SnGaMgY (space group Pmmm, #47)
functional: r²SCAN
Y-site Vzz: 1.80 ×10²¹ V/m²
yttrium electric field gradient (EFG) asymmetry parameter: 0.72
Mg-site Vzz: 0.57 ×10²¹ V/m²
magnesium electric field gradient (EFG) asymmetry parameter: 0.52
magnitude of the Mg quadrupole coupling constant: 2.76 MHz
maximum magnesium nuclear quadrupole resonance (NQR) frequency: 0.790 MHz

Ga7Ag4Cu (space group P-3m1, #164)
functional: r²SCAN
Cu-site Vzz: -1.92 ×10²¹ V/m²
copper electric field gradient (EFG) asymmetry parameter: 0.00
magnitude of the Cu quadrupole coupling constant: 10.2 MHz
maximum copper nuclear quadrupole resonance (NQR) frequency: 5.12 MHz

MnBa3N3 (space group P63/m, #176)
functional: r²SCAN
Ba-site Vzz: 8.22 ×10²¹ V/m²
barium electric field gradient (EFG) asymmetry parameter: 0.06
magnitude of the Ba quadrupole coupling constant: 46.9 MHz
maximum barium nuclear quadrupole resonance (NQR) frequency: 23.5 MHz
Mn-site Vzz: 4.73 ×10²¹ V/m²
manganese electric field gradient (EFG) asymmetry parameter: 0.00

Al5Pt3La (space group Pnma, #62)
functional: r²SCAN
La-site Vzz: -10.4 ×10²¹ V/m²
lanthanum electric field gradient (EFG) asymmetry parameter: 0.16
magnitude of the La quadrupole coupling constant: 52.0 MHz
maximum lanthanum nuclear quadrupole resonance (NQR) frequency: 11.1 MHz